Simulation summary

1. FeRhPtAl [Pmmm]: r2SCAN+rVV10 density of states within about 0.2 eV of the Fermi level 0.608 states/eV per atom, mean Fermi velocity 3.325 10⁵ m/s, spin polarisation near the Fermi level -72.76 %, largest spin moment on one atom 3.258 μB
2. B3PAsSb [P3m1]: PBE elastic constant C13 34.33 GPa, elastic constant C33 308.7 GPa, elastic constant C44 102.8 GPa, Poisson's ratio (Hill average) 0.146, Vickers hardness (empirical estimate) 17.03 GPa, longitudinal speed of sound in a polycrystal 7.468 km/s
3. CoCuAl [P3m1]: PBEsol Drude plasma energy (in the basal plane) 4.661 eV, Drude plasma energy (along c) 5.376 eV, resistivity times mean free path, ρλ (mean over directions) 9.413 10⁻¹⁶ Ω m², resistivity times mean free path, ρλ (in the basal plane) 8.627 10⁻¹⁶ Ω m², resistivity times mean free path, ρλ (along c) 11.51 10⁻¹⁶ Ω m², Poisson's ratio (Hill average) 0.323
4. ordered PbZr0.5Ti0.5O3 [P4mm], (001) plane strained biaxially by +2.4%: r2SCAN+rVV10 volume 13.7 Å³/atom
5. BaSnHf2O6 [Pmm2]: HSE06@PBE calculated smallest direct gap 4.232 eV
6. ordered In0.5Al0.5P0.5As0.5 [P3m1]: PET-OMat-S (machine-learned potential) volume 24.9 Å³/atom
7. LiCH3O3 [Pna21], at 2 GPa: HSE06@PBE calculated band gap 7.21 eV
8. Ga3P2As [I-4m2]: PET-OMAD-S (machine-learned potential) volume 20.9 Å³/atom
9. ordered In0.5Ga0.5Sb [P3m1], at a pressure of 3 GPa: PBEsol lowest optical phonon at the zone centre (negative if imaginary) 22.01 cm⁻¹
10. Mg3Cd3S5Se [P3m1], sheared by +4.5% between the [1-100] and [11-20] axes: HSE06@PBE calculated smallest direct gap 2.443 eV
11. ordered Li4Sr0.5Ca0.5B2O6 [P2/m], sheared by +3% between the [001] and [010] axes: HSE06@PBE (remark: doubtful: the step to a band edge, which was taken from another method's bands, may not hold here) calculated band gap 6.25 eV
12. ordered Mg0.25Cd0.75S0.375Se0.625 [Cm], (001) plane strained biaxially by -1%: PBE volume 27.4 Å³/atom
13. thallium monoselenide (TlSe) [P63/mmc], (0001) plane strained biaxially by -0.5%: PBEsol density of states within about 0.2 eV of the Fermi level 0.507 states/eV per atom, mean Fermi velocity 5.647 10⁵ m/s
14. ordered Zr0.5Ti0.5Se2 [P2/m], under biaxial strain of +1% in the (100) plane, other dimensions fixed: LDA (remark: doubtful) density of states within about 0.2 eV of the Fermi level 0.213 states/eV per atom
15. Sr2MnFeO6 [Fm-3m]: PBEsol (remark: doubtful) density of states within about 0.2 eV of the Fermi level 0.283 states/eV per atom, spin polarisation near the Fermi level 54.73 %
16. Cs2O6BrCl [Cm]: PBEsol volume 19.5 Å³/atom
17. HfTaTi2Si4 [Pmm2], at a pressure of 6 GPa: PBE lattice constant a 3.626 Å, lattice constant b 7.504 Å, lattice constant c 4.444 Å, density 7.792 g/cm³, mean distance to the nearest neighbour 2.583 Å, shortest distance from Ti to its first shell of neighbours 2.548 Å
18. Cd3S2Se [P-3m1], under biaxial strain of +1.5% in the (10-10) plane, other dimensions fixed: PBE (remark: doubtful: it includes the strain energy of another functional's geometry) energy relative to the unstrained cell -11.82 meV/atom
19. Hg3SSe2 [I-4m2]: SevenNet-0 (machine-learned potential) (remark: without LO-TO splitting) top optical phonon 211 cm-1
20. ordered In1.5Al0.5O3 [R3]: HSE06@PBE calculated smallest direct gap 3.167 eV
21. Cd2SSe [P-4m2], +3% biaxial strain in the (110) plane: HSE06@PBE calculated smallest direct gap 1.333 eV
22. silicon ditelluride (SiTe2), freestanding sheet: PBE mean distance to the nearest neighbour 2.729 Å, height between the outermost atoms 3.252 Å, lattice constant a 3.797 Å, mean distance from the Si site to its 6 nearest neighbours 2.729 Å
23. WTa [Cmmm]: PBE density of states within about 0.2 eV of the Fermi level 0.762 states/eV per atom, mean Fermi velocity 6.293 10⁵ m/s, shear modulus (Hill average) 76.20 GPa, Young's modulus (Hill average) 207.2 GPa, Poisson's ratio (Hill average) 0.360, longitudinal speed of sound in a polycrystal 4.420 km/s
24. Sc2GaN3 [P-3m1]: WC mean electron mass 0.40 m_e
25. Mg2Mn3AlSe8 [R-3m]: MACE-MPA-0 (machine-learned potential) volume 23.1 Å³/atom
26. ZrHfGeN [R3m], uniaxial strain ∥ [0001]: -1.5%: PBEsol mean transverse strain 0.592 %
27. Cu7Al [R-3m], (11-20) plane strained biaxially by -2.4%: PBEsol lattice constant c 47.98 Å, density 8.474 g/cm³, mean distance to the nearest neighbour 2.466 Å, shortest distance from Cu to its first shell of neighbours 2.456 Å, longest distance from Cu to its first shell of neighbours 2.650 Å, strain normal to the (11-20) plane 2.667 %
28. KCu3O2 [R-3m]: PBEsol mean electron mass 1.42 m_e
29. alpha-cristobalite germanium oxide [P41212]: r2SCAN (remark: doubtful: it includes the strain energy of another functional's geometry) energy of formation -1.71 eV/atom; vs observed: GeO2 (phase not stated): formation enthalpy -580 kJ/mol (298 K)
30. LiAuSb [F-43m]: LDA density of states within about 0.4 eV of the Fermi level 0.424 states/eV per atom
31. lanthanum hexaboride (LaB6) [Pm-3m], sheared by +4.5% between the [110] and [001] axes: r2SCAN lowest optical phonon at the zone centre (negative if imaginary) 169.6 cm⁻¹
32. Mg2CdZnO4 [P4mm]: PBEsol volume 10.6 Å³/atom